DFT results

DFT (PBEsol) run on Mo3Ir in Pm-3n, Ga substituting for Ir, 1 in 8 finished: mean density of states in a window of roughly ±0.4 eV centred on EF = 0.982 states/eV per atom
HSE06 hybrid DFT run on CuAu2Te4 in C2/m, No. 12 finished: mean density of states in a window of roughly ±0.4 eV centred on EF = 0.427 states/eV per atom
SOGGA run on TiPdP, slab cut parallel to the (001) plane, thickness t ≈ 11 Å (ordered-cell indices), Hf substitution at the outermost Ti sites finished: calculated band-gap energy = 0.0 eV
r²SCAN+rVV10 run on (100) NiSn2 surface in Pnma, No. 62, 10.1 Å thick finished: E_vac − EF = 4.4 eV
BEEF-vdW run on Ti2RuNi2Al5 in P4/mmm, No. 123, Si atom occupying an Al lattice site (Si_Al) (13-fold site), 1 out of 20 finished: mean density of states in a window of roughly ±0.4 eV centred on EF = 0.599 states/eV per atom
r2SCAN meta-GGA run on CoPt2Cu in I4/mmm, (100) surface, 5.7 Å film finished: surface formation energy = 2.0 J/m2
PBEsol+U run on HfTi2ZrO8 in I-4 finished: atomic volume = 11 Å³ per atom
r²SCAN+rVV10 run on (100) Ba2Sr3Pd surface in Immm, No. 71, 8.8 Å thick finished: E_vac − EF = 2.5 eV
DFT (PBEsol) run on CaGa3Al in I4mm, (100) surface, 8.6 Å film finished: E_vac − EF = 4.0 eV
HSE06 hybrid DFT run on LiScF4 in I41/a, (001) surface, 5.0 Å film finished: mean distance to the closest neighbouring atom = 1.933 Å, film thickness t from the outermost nuclear positions = 4.288 Å, shortest nearest-neighbor distance = 1.923 Å
HSE06 hybrid DFT run on (0001) CrPd3Cu3 surface in P6_3/m, No. 176, 4.4 Å thick (remark: not the ground state) finished: E_vac − EF = 4.8 eV
PET-OMat-S (machine-learned potential) run on (11-20) CaAl2Si2-type BaMg2As2 surface in P-3m1, No. 164, 11.2 Å thick finished: surface formation energy = 0.6 J/m2